Simulation summary

Calculations on the gas-phase dissociation MoI2⁺ → MoI⁺ + I with ωB97M-V//ωB97X-D3(BJ) (remark: not checked against measurements; includes a large, rough spin-orbit shift) yield a D(0 K) of 1.99 eV.
Calculations on the gas-phase dissociation SeH(SMe)⁺ → SeH⁺ + SMe with ωB97M-V//ωB97X-D3(BJ) (remark: not checked against measurements) yield a D(0 K) of 3.76 eV.
Calculations on the reaction GeF3(NH2)⁺(g) → GeF3⁺(g) + NH2(g) with ωB97M-V//ωB97X-D3(BJ) (remark: not checked against measurements) yield a D(0 K) of 3.16 eV.
With ωB97M-V//ωB97X-D3(BJ), we obtain for the PtBr2⁺ + O dissociation pathway of isolated PtOBr2⁺ (remark: not checked against measurements; a ground state's spin is unsure) a D(0 K) of 2.87 eV.
Calculations on TiHCl3⁻(g) → TiHCl2(g) + Cl⁻(g) with ωB97M-V//ωB97X-D3(BJ) (remark: not checked against measurements; unsure, as CCSD(T) disagrees) yield a D(0 K) of 3.11 eV.
With ωB97M-V//ωB97X-D3(BJ), we obtain for the SbCl(SH)⁺ + Cl dissociation pathway of isolated SbCl2(SH)⁺ (remark: not checked against measurements) a D(0 K) of 1.51 eV.
Calculations on the breakup of the free negative ion CHFI2⁻ into CFI2⁻ and H fragments with ωB97M-V//ωB97X-D3(BJ) (remark: not checked against measurements) yield a D(0 K) of 2.77 eV.
With ωB97M-V//ωB97X-D3(BJ), we obtain for the breakup of the free negative ion MoF2Cl4⁻ into MoF2Cl3⁻ and Cl fragments (remark: not checked against measurements; far from the other functionals) a D(0 K) of 2.25 eV.
Calculations on the gas-phase dissociation ZrCl3(NEtMe)⁺ → ZrCl3⁺ + NEtMe with ωB97M-V//ωB97X-D3(BJ) (remark: not checked against measurements) yield a D(0 K) of 3.27 eV.
With ωB97M-V//ωB97X-D3(BJ), we obtain for the gas-phase dissociation BCl2I⁻ → BClI + Cl⁻ (remark: not checked against measurements) a D(0 K) of 2.25 eV.
With ωB97M-V//ωB97X-D3(BJ), we obtain for the BFCl⁺ + H dissociation pathway of isolated BHFCl⁺ (remark: not checked against measurements) a D(0 K) of 0.38 eV.
With ωB97M-V//ωB97X-D3(BJ), we obtain for AlOCl⁻(g) → AlO(g) + Cl⁻(g) (remark: not checked against measurements) a D(0 K) of 2.40 eV.